Simulation summary

When ordered Cd0.75Zn0.25 [Pm-3m] is calculated with DFT-PBE, the calculated band-gap energy is 0.00 eV. We ran DFT-PBEsol on AuBr2ClCs [Cm] ((100) in-plane biaxial strain of -1%) (remark: doubtful: the gap is so narrow that the bands may be inverted) and found that its reciprocal of the direction-averaged inverse hole effective mass is 0.088 mₑ. We ran optB88-vdW on Mo2ReS8W [Cm] (ε = -4.5% along [010], all other strain components zero) and found that its DOS near EF (about ±0.4 eV) is 0.204 states/eV per atom. We ran Stillinger-Weber (force field) on Cd3HgS3Se [Pm] (-1.5% strain applied along the [001] axis) and found that its atomic volume is 25.4 Å³ per atom.